DFT results

BeCdO₂ (I4̄2d)
functional: DFT (r2SCAN)
shear modulus of elasticity: 61 GPa
Young modulus: 162 GPa

Si9O2N6 (P21)
functional: DFT (r2SCAN)
mean atomic volume: 13.3 Å3/atom

InYSe₃ (Cmc2₁)
functional: r²SCAN+rVV10
mean atomic volume: 29.3 Å3/atom

GeSi₂N₄ (R3̄)
functional: hybrid DFT (HSE06)
calculated band gap: 5.33 eV